Computed values

Formula & Symmetry & System & Method & Result & lab value \\
\hline
CsMnSb & P63/mmc & - & r²SCAN+rVV10 & volume 38.0 A^3/atom & - \\
diaspore (AlO(OH)) & Pnma & - & r²SCAN+rVV10 & calculated density 3.41 g/cc; decomposition energy (negative if stable) -23 meV atom⁻¹; E_coh 5.49 eV atom⁻¹ & density 3.4 g/cm³ (diaspore, α, 298 K) \\
ordered Cs0.5K0.5H & R-3m, No. 166 & - & an optimally tuned hybrid with spin-orbit coupling & theoretical electronic band gap 5.10 eV & - \\
HfO2 & P4/nmm, No. 129 & - & GGA-PBE & magnetic moment 0.00 μB per atom & - \\
MgPtGe & Pnma & no spin & r²SCAN & bulk modulus B0 116 GPa & - \\
NiFeF5 & C2/m & - & r²SCAN & highest magnetic moment on any atom 3.95 μ_B; magnetization 0.00 T; FM stabilisation energy against the most favourable competing order -71 meV per magnetic atom & - \\
YNb2Os3 & P4/mmm, No. 123 & - & r²SCAN & magnetic moment 0.00 μB per atom & - \\
Fe3RhPd2 & Pmm2, No. 25 & - & r²SCAN & calculated density 9.80 g/cc; decomposition energy (negative if stable) 62 meV atom⁻¹; E_coh 4.72 eV atom⁻¹; electronic density of states at the Fermi level N(EF) 0.56 per eV per atom & - \\
Ga2AlS3Cl3 & P1, No. 1 & - & GGA-PBE & volume 28.9 A^3/atom & - \\
PdCuSn & Pnma, No. 62 & - & r²SCAN & heat of formation -0.19 eV atom⁻¹ & - \\
LiLuGeO4 & I-4, No. 82 & - & r²SCAN & magnetic moment 0.00 μB per atom & - \\
LiFe2O3 & P2_1, No. 4 & - & r²SCAN & highest magnetic moment on any atom 3.41 μ_B; magnetization 0.00 T; FM stabilisation energy against the most favourable competing order -219 meV per magnetic atom & - \\
SrNiH2O & P4/mmm, No. 123 & - & r²SCAN & heat of formation -1.17 eV atom⁻¹ & - \\
Sr3Mn2O6 & R-3m, No. 166 & - & r²SCAN+U & heat of formation -2.44 eV atom⁻¹ & - \\
CdAs2 & Pna2_1, No. 33 & - & r²SCAN+rVV10 & magnetic moment 0.00 μB per atom & - \\
V5Ga3 & I4/mcm, No. 140 & double counting: fixed, kelvin: 600 & PBEsol+DMFT at 600 K with a fixed double counting, paramagnetic & DMFT-calculated electronic gap of the paramagnet 0.0 eV; DMFT mass enhancement 1.4; Sommerfeld constant per formula unit calculated within DMFT 26.4 mJ/(mol K²); maximum single-axis long-lived local moment of the paramagnetic phase from DMFT 0.4 μ_B; largest equal-time local moment along one axis in DMFT 1.98 μ_B & - \\
Cu5F14 & P-1, No. 2 & transition: Curie & LDA force theorem, Monte Carlo & magnetic ordering temperature TC (force theorem) 204 K & - \\
RbK2ScF6 & P2_1/c, No. 14 & - & r²SCAN & calculated density 2.97 g/cc; decomposition energy (negative if stable) 19 meV atom⁻¹; E_coh 4.72 eV atom⁻¹ & - \\
YAuAl & Pnma, No. 62 & - & GGA-PBE & calculated density 8.23 g/cc; decomposition energy (negative if stable) -87 meV atom⁻¹; E_coh 4.38 eV atom⁻¹; electronic density of states at the Fermi level N(EF) 0.56 per eV per atom & - \\
Ba3Pb3V4O16 & P1 & - & a learned potential, which relaxed it where DFT didn't & MLIP-relaxed volume 15.16 A^3/atom; formation energy after relaxation with a machine-learned potential only -2.496 eV atom⁻¹; energy above hull after MLIP-only relaxation 17 meV atom⁻¹ & - \\
NdAlO2S & Pmmn, No. 59 & - & GGA-PBE & volume 16.7 A^3/atom & - \\
Rh2MnIn & Fm-3m, No. 225 & - & r²SCAN & volume 15.3 A^3/atom & - \\
CsPaSe3 & Pm-3m, No. 221 & - & r²SCAN+rVV10 & calculated density 6.01 g/cc; decomposition energy (negative if stable) -43 meV atom⁻¹; E_coh 4.79 eV atom⁻¹ & - \\
vacancy-ordered double perovskite K2PdCl6 & - & - & r²SCAN with spin-orbit coupling & valence-band-edge valley splitting calculated with r²SCAN 0.000 meV & - \\